Crystal & Space group & System & Method & Remark & Result \\
\hline
InScO$_3$ & C2/m, no. 12 & - & DFT-PBEsol & - & directionally averaged hole effective mass (harmonic mean) 2.696 m0 \\
SnTiC$_2$ & R$\bar{3}$m, no. 166 & at the lattice parameters of SnTiN$_2$ & DFT-PBEsol & - & mean NN distance 2.269 Å; average of the 3 shortest interatomic distances from the C site 2.232 Å \\
BaCdC$_2$O$_6$ & R$\bar{3}$m, no. 166 & - & DFT-PBEsol & without LO-TO splitting & ω$_{max}$(Γ) 1414 cm⁻¹ \\
BeFeNi2 & P4/mmm & +1.5% biaxial strain in the (001) plane & DFT-PBE & - & average DOS within approximately ±0.2 eV of the Fermi level 0.554 states/eV per atom; DOS spin polarization near E$_F$ -23.56 %; max. atomic spin moment m$_s$ 2.657 μB; E$_{strain}$ 3.208 meV/atom; mean in-plane stress σ$_∥$ (positive = tensile) 3.071 GPa \\
HfZr$_2$TiSe$_8$ & I$\bar{4}$2m, no. 121 & - & MACE-MPA-0 (machine-learned potential) & - & ΔE$_f$ -1.0 eV per atom \\
ZrSi3Ge4 & Pm & - & PET-MAD-S 1.6 (machine-learned potential) & - & isotropic shear modulus μ (Hill approximation) 34.40 GPa; E$_{VRH}$ 90.93 GPa \\
CuMg$_4$As$_3$ & P$\bar{6}$m2, no. 187 & - & PBE+D3(BJ) & - & average DOS within approximately ±0.2 eV of the Fermi level 0.178 states/eV per atom \\
CoCu$_3$ & R$\bar{3}$m, no. 166 & - & MACE-MPA-0 (machine-learned potential) & - & bulk modulus B$_0$ 139 GPa \\